First-principles data

The (11-2) surface of Ta11PtSi24 (C2) was studied in r²SCAN, where its E_surf equals 1.89 J m⁻². Within PBEsol, the (20-3) surface of Ti4Zn2O (C2/m) is found to have an E_surf of 1.90 J m⁻². Within r²SCAN, the (20-1) surface of K8NaAg7Bi8Cl40 (C2) (remark: perhaps lowered by a distortion) is found to have an E_surf of 0.17 J m⁻². The (0 0 1) face of double perovskite La2MgIrO6 was studied in r²SCAN, where its E_surf equals 1.49 J m⁻². Within r²SCAN, the (112) surface of ZrNiAu (Pnma) (no spin) is found to have an E_surf of 1.72 J m⁻². Within r²SCAN, the (1 4 1) face of La2Zn2O5 (Pnma) is found to have an E_surf of 1.08 J m⁻². The (1 1 -1) face of Na2Pb3S4 (C2/m) was studied in r2SCAN+rVV10, where its E_surf equals 0.34 J m⁻². The (1 1 0) face of Ag8Zn3Sc4VF28 (P-1) was studied in r²SCAN, where its E_surf equals 0.43 J m⁻². Within r²SCAN, the (0001) face of D019 Fe3Ga is found to have an E_surf of 1.87 J m⁻². Within PBEsol, the (001) surface of Pd9ZnSb2 (P4/mmm) is found to have an E_surf of 1.55 J m⁻². The (1 1 0) face of CoSn15Te16 (P1) was studied in r2SCAN+rVV10, where its E_surf equals 0.41 J m⁻². Within r²SCAN, the (1 1 -1) face of Y5Nb2O12 (C2/m) is found to have an E_surf of 1.11 J m⁻². Within r²SCAN, the (0 0 1) face of KTi2As2O (P4/mmm) (alt. termination) is found to have an E_surf of 0.55 J m⁻². Within r²SCAN, the (11-24) face of Sc4TlAl (P-6m2) is found to have an E_surf of 1.34 J m⁻². The (1 0 2) face of ZnBe3Te4 (I-42m) was studied in r²SCAN, where its E_surf equals 0.40 J m⁻². The (0 0 1) face of Nb3N (Pnma) was studied in r²SCAN, where its E_surf equals 2.72 J m⁻².